First-principles data

compound; symmetry; case; method; remark; result
Y2CuGe6; Amm2; r2SCAN-optimized geometry with lattice parameters b < a < c; HSE06 + Boltzmann transport with a constant mean free path; not checked against measurements; "transverse orbital magnetoresistance Δρ/ρ (averaged over three axes, with field times mean free path at 100 T nm) 3.1 %; transverse orbital magnetoresistance Δρ/ρ (averaged over three axes, with field times mean free path at 1000 T nm) 83 %; longitudinal orbital magnetoresistance Δρ/ρ (averaged over three axes, with field times mean free path at 100 T nm) 1.1 %; longitudinal orbital magnetoresistance Δρ/ρ (averaged over three axes, with field times mean free path at 1000 T nm) 16 %"
amorphous In-Ga-Zn oxide (In:Ga:Zn = 3:1:1); -; "Zn atom (bonded to 4 O; 3.40 Å from the defect) at an O vacancy holding one H (charge +1; as H on metal; the missing O was bonded to 3 In; nearest metals In at 2.0 Å, In at 2.1 Å, In at 2.2 Å, In at 3.2 Å and Ga at 3.6 Å)"; r²SCAN; "not checked against measurements; a learned potential made the glass; without the cell's charged background, about 0.2 eV higher per unit of positive charge; with the core hole its sign may differ"; "initial-state Zn 1s binding-energy shift (relative to its element's mean in the defect-free film) 0.28 eV; initial-state Zn 1s binding-energy shift (relative to the same atom without the defect) 0.01 eV"
CuAl (110) surface; C2/m; outer planes as cut: Cu/Cu/Cu/Al at depths of 0.0/0.4/0.8/1.0 Å, axes: 12.1 × 4.1 × 6.9 Å; RPBE//rev-vdW-DF2; not checked against measurements; surface energy (at mid-range chemical potentials) 1.53 J/m2
amorphous silicon oxycarbide with 9% C and no H (modelled as Si42C10O64); -; reaction Si-O + H2 → Si-H + H-O of one molecule with one Si-O bond, at one 1.61 Å bond picked as typical, with the attacked Si bonded to 4 O, and the leaving O to 2 Si at an angle of 129° to the bond; r²SCAN+rVV10; "this method missed its lab check on reaction energies; the glass is a bond-switching model; the attacked bond doesn't fully break"; reaction energy (from the free gas and the empty glass, negative if favourable) 1.47 eV
Ti at the Cu(111)/TaN(0001) coincidence interface with Ta-terminated WC-type TaN; -; 0.66 nm² of interface per solute atom, surface cell ratio 4:3, relative rotation 30°, residual TaN strain -0.6% / -0.6%; RPBE; "the same calculation in r2SCAN missed its lab check; an idealized interface, with no sites tried inside the TaN; the conductor would break within itself first"; Rice-Wang change in the work of separation per solute atom (negative if embrittling) (solute on the Cu fracture surface) 0.31 eV
gaseous Si(OtBu)2; -; name: bis(tert-butoxo)silicon; ωB97M-V without VV10//ωB97X-D3(BJ); not checked against measurements; mean static electronic polarizability 20.4 Å³
bare Cu(100); -; ordered monolayer of the thiol C12H26S (R-SH → RS* + ½ H2, R = dodecyl), 4.51 molecules per nm², 2 per cell; rev-vdW-DF2; "this kind of calculation missed its lab check; without the metal adatoms that real thiolates bind; such tilts were far too large"; mean tilt of the tails from the surface normal 37 degrees
CH3CH2CH3 adsorbate on the silicon-terminated (111) face of TiSi2 in the C54 structure; -; -; rev-vdW-DF2; this method missed its lab check; "adsorption energy (negative if bound) -0.29 eV; formation energy (against CH4(g) and H2(g)) 1.04 eV"
amorphous In-Ga-Zn oxide (In:Ga:Zn = 1:1:4); -; metal with a share of the trapped electrons at an O vacancy (charge 0); LAK on r²SCAN geometries; "such values missed their lab check, which had only other elements; a learned potential made the glass; some sites may ionize in a larger cell"; "size of the quadrupole coupling C_Q of ¹¹⁵In (mean over 6 sites where that is In) 228 MHz; size of the quadrupole coupling C_Q of ¹¹⁵In (lowest of 6 sites where that is In) 111 MHz; size of the quadrupole coupling C_Q of ¹¹⁵In (highest of 6 sites where that is In) 378 MHz; scatter (1σ) of the size of the quadrupole coupling C_Q of ¹¹⁵In (over 6 sites where that is In) 98 MHz"
Cu_2 on clean NiAl(110); -; most stable horizontal arrangement; r²SCAN+rVV10; -; "shortest Cu-Cu distance within the cluster 2.64 Å; shortest distance to a surface Ni atom 2.30 Å; net Bader charge on the cluster -0.58 e; net Hirshfeld spin moment on the cluster 0.0 μB; adhesion energy against the free cluster frozen in this shape (positive if bound) 5.33 eV"
an adlayer of SiF on Si-terminated TaSi2(10-12); -; 1.53 nm² cell; rev-vdW-DF2; the surface itself rearranges; "work function (11.8 per nm²) 6.22 eV; mean Bader charge per adsorbate (11.8 per nm²) -0.07 e; work function (13.1 per nm²) 6.33 eV; mean Bader charge per adsorbate (13.1 per nm²) -0.09 e"
BF3 adsorbed on bare RuAl(110); -; coverage 1.00 per nm², intact; r²SCAN+rVV10; -; "deformation energy of the surface 0.06 eV; deformation energy of the adsorbate 1.68 eV; interaction energy of the deformed adsorbate and surface -2.15 eV; nonlocal dispersion term of the adsorption energy -0.25 eV; zero-point energy change on adsorption -0.03 eV; highest harmonic wavenumber of the adsorbate 1123 cm-1"
LuRu; Pm-3m; (001) single crystal, transport along [100], fully diffuse surface scattering (p = 0); r²SCAN + a Boltzmann size-effect model; "not checked against measurements; its bulk resistivity comes from a calculation that missed its lab check"; "thin-film resistivity at 295 K (5 nm thick) 11.4 μΩ cm; thin-film resistivity at 295 K (10 nm thick) 9.24 μΩ cm; thin-film resistivity at 295 K (20 nm thick) 8.08 μΩ cm"
(benzene)(1,3-cyclohexadiene)ruthenium adsorbed on bare Ru(0001); -; coverage 0.99 per nm², reacted: split into RuC12H13 (on Ru) and H (on Ru), 2 Ru-C and 1 C-H bonds opened; vdW-DF2; "the same calculation in r2SCAN+rVV10 missed its lab check; other products may be lower"; reactive adsorption energy from the gas (negative if exothermic) -0.73 eV
3C-SiC (F-43m) with N on 3.7% of the Si sites (1.8×10²¹ cm⁻³); -; periodic array of neutral dopants, at the undoped r2SCAN lattice, site symmetry 3m, no spin-orbit coupling; TASK on r²SCAN geometries; "not checked against measurements; the valence band edge is ill-defined"; "shift on doping of the lowest level into which the valence band edge splits (minority spin) -0.424 eV; spectral weight of the lowest level into which the valence band edge splits (minority spin) 13 %; shift on doping of the second-lowest level into which the valence band edge splits (minority spin) 0.004 eV; spectral weight of the second-lowest level into which the valence band edge splits (minority spin) 64 %; shift on doping of the third-lowest level into which the valence band edge splits (minority spin) 0.740 eV; spectral weight of the third-lowest level into which the valence band edge splits (minority spin) 18 %"
hexagonal gallium nitride; -; defect pair of a N vacancy defect and an As substitutional on N, lowest-energy structure taken separately for each charge; HSE06; not checked against measurements; "relaxation volume (charge +1, Fermi level at the valence band top) 16.3 Å³; relaxation volume (charge +1, Fermi level at the conduction band bottom) 22.4 Å³; slope of the formation energy with tensile biaxial strain in the (001) plane (charge +1, Fermi level at the valence band top) -280 meV/%; slope of the formation energy with tensile strain under uniaxial stress along [100] (charge +1, Fermi level at the valence band top, minimum over orientations) -131 meV/%; slope of the formation energy with tensile strain under uniaxial stress along [100] (charge +1, Fermi level at the valence band top, maximum over orientations) -56 meV/%"